Computed values

When K2Zn(CN)4 (Fd-3m) is calculated with r2SCANh, the isotropic shear modulus is 4.38 GPa, the polycrystalline Young's modulus E is 12.2 GPa, the orientation-averaged Poisson's ratio is 0.392, the elastic modulus C11 is 26.8 GPa, the elastic modulus C12 is 14.9 GPa and the elastic modulus C13 is 14.9 GPa.